First-principles data

With r2SCAN, we obtain for the Mo_Nb defect in NbPdCu₄ [F4̄3m] (1 in 4) a density of states within about 0.4 eV of the Fermi level of 0.573 states/eV per atom.
Calculations on the (100) surface plane of SrLaGaO₄ (strontium lanthanum gallate) [I4mm] (5.8 Å film) with HSE06 yield a calculated band gap of 3.45 eV.
Calculations on the V_Ga⁰ defect in WGa₄ [Im3̄m] (40-atom cell) with B3LYP (remark: doubtful: the moment doesn't fit the electron count, so bands are partly filled on this k-mesh) yield a calculated gap between filled and empty levels of 0.000 eV, a net spin moment of the cell of 0.750 μB and a largest spin moment on one atom of 0.086 μB.
Calculations on La₃Au₃AlGa₅ [Cm] with r2SCAN yield a volume of 22.3 Å³ per atom.
Calculations on an isolated sheet of ordered In₀.₅Ga₀.₅Se₀.₅Te₀.₅ [P6₃mc] (1 layer) with HISS+SOC (remark: doubtful) yield an electron affinity of 3.79 eV.
With HISS, we obtain for the V₂FePt₃(010) surface [Cmmm] (5.7 Å film) (remark: not the ground state) a density of states within about 0.2 eV of the Fermi level of 0.388 states/eV per atom, a spin polarisation near the Fermi level of 2.80 % and a largest spin moment on one atom of 3.529 μB.
With mBEEF, we obtain for the V_Pd⁰ defect (site 2 of 2) in Pd₃AuTe₈ [C2/m] (36-atom cell, from the pure elements) (remark: doubtful: it includes the strain energy of another functional's geometry) a defect formation energy of 1.74 eV.
With PBEsol, we obtain for the Cl_Te defect (site 2 of 2) in ordered CdS₀.₂₅Te₀.₇₅ [Pmm2] (1 in 12) a calculated widest gap near the Fermi level of 0.393 eV and a calculated gap between filled and empty levels of 0.000 eV.
Calculations on HfSnSSe₃ [P1] with r²SCAN+D3(BJ) yield a calculated widest gap near the Fermi level of 0.660 eV and a calculated gap between filled and empty levels of 0.660 eV.
Calculations on a (100)-cut slab of Ca₃Mg₂Zn₂ (about 11 Å thick (on the ordered crystal's own axes)) with HISS yield a density of states within about 0.2 eV of the Fermi level of 0.614 states/eV per atom.
With r2SCAN, we obtain for the V_Ba⁰ defect (site 2 of 3) in Ba₃Mn₂CoO₉ [R3m] (30-atom cell) a density of states within about 0.4 eV of the Fermi level of 0.266 states/eV per atom, a spin polarisation near the Fermi level of -73.49 %, a net spin moment of the cell of 4 μB and a largest spin moment on one atom of 2.541 μB.
With LDA, we obtain for the (010) surface of CsPdTe [C2/m] (6.9 Å film) an ionization potential of 3.50 eV.
Calculations on the Si_C defect (next to 3 Ta and 3 Ti) in TiTa₅Al₂C₄ [P3̄m1] (25% Si) with LDA yield a density of states within about 0.4 eV of the Fermi level of 0.387 states/eV per atom.
Calculations on a neutral Bi vacancy in Au3InSbBi [P21/m] (24-atom cell) with r2SCAN yield a density of states within about 0.4 eV of the Fermi level of 0.389 states/eV per atom.
With PBEsol, we obtain for δ-tungsten mononitride a lattice constant a of 2.844 Å, a lattice constant c of 2.883 Å, a density of 16.27 g/cm³, a mean distance to the nearest neighbour of 2.185 Å and a mean distance from N to its 6 nearest neighbours of 2.185 Å. As measured, WN (P-6m2) has a = 2.893, c = 2.826 Å (simple hexagonal, 298 K) and a density of 15940 kg/m³ (hexagonal).
Calculations on Sr4Zn2N2AsP [Pm] with PET-OMAD-S (machine-learned potential) yield an energy of formation of -0.87 eV per atom.
Calculations on the Ni_Nb defect in A15 niobium-germanium [Pm3̄n] (1 in 24) with WC (remark: doubtful: it includes the strain energy of another functional's geometry) yield a substitution energy of -0.08 eV.
Calculations on ordered Sn₀.₅Ge₀.₅Se₂ [C2/c] with HSE06+D3 yield a mean spacing of the layers of 6.307 Å.
With r²SCAN+rVV10, we obtain for the Ge_In defect (6-fold site) in Ni₂AgIn [P3̄m1] (1 in 9) a density of states within about 0.4 eV of the Fermi level of 0.748 states/eV per atom.
With HISS, we obtain for the SnSi₈C(010) surface [Cm] (7.4 Å film) (remark: doubtful: the k-points may have missed a band edge, or a crossing of bands) a calculated band gap of 0.28 eV.
Calculations on a neutral Sr vacancy in Sr3AuIn3Ge2 [P31m] (27-atom cell) with r2SCAN yield a density of states within about 0.4 eV of the Fermi level of 0.346 states/eV per atom.
With PBEsol, we obtain for the V_Sr⁰ defect (next to 6 Ca and 8 Sr) in Sr₃Ca₄ [I4/mmm] (35-atom cell) a density of states within about 0.4 eV of the Fermi level of 1.376 states/eV per atom.
With PBEsol, we obtain for Zr₄PdPt₃In₈ [I4/mmm] a longitudinal speed of sound in a polycrystal of 4.173 km/s, a transverse speed of sound in a polycrystal of 2.072 km/s and an elastic Debye temperature of 258.1 K.
With HSE06, we obtain for the Hᵢ⁰ defect in YCd₂BiO₆ [R3] (30-atom cell) a calculated widest gap near the Fermi level of 1.520 eV, a calculated gap between filled and empty levels of 0.665 eV, a net spin moment of the cell of 1 μB and a largest spin moment on one atom of 0.192 μB.